{"compound": "CaCuN", "space_group": "P4₂/mmc, No. 131", "system": "calculated at 600 K", "method": "r2SCAN", "median mean free path of heat carriers [nm]": 5.4, "median heat-carrier speed [km s⁻¹]": 3.0, "median phonon lifetime (heat-carrying modes) [ps]": 1.9}
{"compound": "MgZn₂S₃", "space_group": "Imm2, No. 44", "system": "calculated at 300 K", "method": "r2SCAN", "median mean free path of heat carriers [nm]": 250, "median heat-carrier speed [km s⁻¹]": 2.9, "median phonon lifetime (heat-carrying modes) [ps]": 73}
{"compound": "Ba₂ZnS₃", "space_group": "Pnma, No. 62", "system": "calculated at 600 K", "method": "r2SCAN+rVV10", "median mean free path of heat carriers [nm]": 16, "median heat-carrier speed [km s⁻¹]": 2.2, "median phonon lifetime (heat-carrying modes) [ps]": 6.4}
{"compound": "Sr₃AlAs₃", "space_group": "Cmce, No. 64", "system": "calculated at 600 K", "method": "r2SCAN+rVV10", "median mean free path of heat carriers [nm]": 16, "median heat-carrier speed [km s⁻¹]": 2.2, "median phonon lifetime (heat-carrying modes) [ps]": 5.8}
{"compound": "La6Sb4O12Te3", "space_group": "Fd-3m", "system": "at 600 K", "method": "r2SCAN", "median mean free path of heat carriers [nm]": 49, "median heat-carrier speed [km s⁻¹]": 2.2, "median phonon lifetime (heat-carrying modes) [ps]": 14}
{"compound": "half-Heusler VCoSn", "system": "calculated at 600 K", "method": "r2SCAN", "median mean free path of heat carriers [nm]": 22, "median heat-carrier speed [km s⁻¹]": 2.8, "median phonon lifetime (heat-carrying modes) [ps]": 7.3}
{"compound": "SrGaSbO", "space_group": "P63mc", "system": "at 300 K", "method": "r2SCAN", "median mean free path of heat carriers [nm]": 32, "median heat-carrier speed [km s⁻¹]": 2.0, "median phonon lifetime (heat-carrying modes) [ps]": 16}
{"compound": "TlCuHfSe₃", "space_group": "Cmcm, No. 63", "system": "calculated at 300 K", "method": "r2SCAN", "median mean free path of heat carriers [nm]": 3.6, "median heat-carrier speed [km s⁻¹]": 1.6, "median phonon lifetime (heat-carrying modes) [ps]": 2.3}
{"compound": "Rb₂Sn(IO₃)₆", "space_group": "R3̄, No. 148", "system": "calculated at 300 K", "method": "r2SCAN", "median mean free path of heat carriers [nm]": 16, "median heat-carrier speed [km s⁻¹]": 1.9, "median phonon lifetime (heat-carrying modes) [ps]": 7.4}
{"compound": "DyMoO₄F", "space_group": "P2₁/c, No. 14", "system": "calculated at 300 K", "method": "r2SCAN", "median mean free path of heat carriers [nm]": 25, "median heat-carrier speed [km s⁻¹]": 2.4, "median phonon lifetime (heat-carrying modes) [ps]": 9.0}
{"compound": "MnRh2S4", "space_group": "Fd-3m", "system": "at 600 K", "method": "r2SCAN", "median mean free path of heat carriers [nm]": 85, "median heat-carrier speed [km s⁻¹]": 2.9, "median phonon lifetime (heat-carrying modes) [ps]": 27}
{"compound": "FeAlTeO₆", "space_group": "P3̄1c, No. 163", "system": "calculated at 300 K", "method": "r2SCAN+U", "median mean free path of heat carriers [nm]": 42, "median heat-carrier speed [km s⁻¹]": 4.0, "median phonon lifetime (heat-carrying modes) [ps]": 10}
{"compound": "WMoSe4", "space_group": "P-6m2", "system": "at 300 K", "method": "r2SCAN+rVV10", "median mean free path of heat carriers [nm]": 140, "median heat-carrier speed [km s⁻¹]": 2.7, "median phonon lifetime (heat-carrying modes) [ps]": 44}
{"compound": "ZnGeN₂ (zinc germanium nitride)", "space_group": "I4̄2d, No. 122", "system": "calculated at 600 K", "method": "r2SCAN", "median mean free path of heat carriers [nm]": 120, "median heat-carrier speed [km s⁻¹]": 4.1, "median phonon lifetime (heat-carrying modes) [ps]": 29}
{"compound": "Cu3TaTeSe2S", "space_group": "Cm", "system": "at 300 K", "method": "r2SCAN", "median mean free path of heat carriers [nm]": 79, "median heat-carrier speed [km s⁻¹]": 1.8, "median phonon lifetime (heat-carrying modes) [ps]": 40}
{"compound": "ZnInAsTe", "space_group": "R3m", "system": "at 600 K", "method": "r2SCAN+rVV10", "median mean free path of heat carriers [nm]": 88, "median heat-carrier speed [km s⁻¹]": 2.1, "median phonon lifetime (heat-carrying modes) [ps]": 44}
{"compound": "Mg2SiSe4", "space_group": "I-42m", "system": "at 300 K", "method": "r2SCAN+rVV10", "median mean free path of heat carriers [nm]": 45, "median heat-carrier speed [km s⁻¹]": 2.0, "median phonon lifetime (heat-carrying modes) [ps]": 22}
{"compound": "CuAlGeS4", "space_group": "I-4", "system": "at 300 K", "method": "r2SCAN", "median mean free path of heat carriers [nm]": 140, "median heat-carrier speed [km s⁻¹]": 2.9, "median phonon lifetime (heat-carrying modes) [ps]": 47}
{"compound": "Sr₄GaRuO₈", "space_group": "Cmmm, No. 65", "system": "calculated at 600 K", "method": "r2SCAN", "median mean free path of heat carriers [nm]": 11, "median heat-carrier speed [km s⁻¹]": 3.2, "median phonon lifetime (heat-carrying modes) [ps]": 2.9}
{"compound": "ordered Ba₁.₅Ca₀.₅Si", "space_group": "Ibam, No. 72", "system": "calculated at 600 K", "method": "r2SCAN", "median mean free path of heat carriers [nm]": 3.3, "median heat-carrier speed [km s⁻¹]": 1.6, "median phonon lifetime (heat-carrying modes) [ps]": 2.9}
{"compound": "Ba2YBiO6", "space_group": "C2/m", "system": "at 300 K", "method": "r2SCAN", "median mean free path of heat carriers [nm]": 2.6, "median heat-carrier speed [km s⁻¹]": 2.0, "median phonon lifetime (heat-carrying modes) [ps]": 1.6}
{"compound": "BiIrS", "space_group": "P213", "system": "at 600 K", "method": "r2SCAN", "median mean free path of heat carriers [nm]": 73, "median heat-carrier speed [km s⁻¹]": 2.1, "median phonon lifetime (heat-carrying modes) [ps]": 29}
{"compound": "Mg2ZnS3", "space_group": "Cc", "system": "at 600 K", "method": "r2SCAN", "median mean free path of heat carriers [nm]": 49, "median heat-carrier speed [km s⁻¹]": 3.1, "median phonon lifetime (heat-carrying modes) [ps]": 13}
{"compound": "BaCaFeF7", "space_group": "P2/c", "system": "at 300 K", "method": "r2SCAN+U", "median mean free path of heat carriers [nm]": 3.5, "median heat-carrier speed [km s⁻¹]": 1.9, "median phonon lifetime (heat-carrying modes) [ps]": 1.8}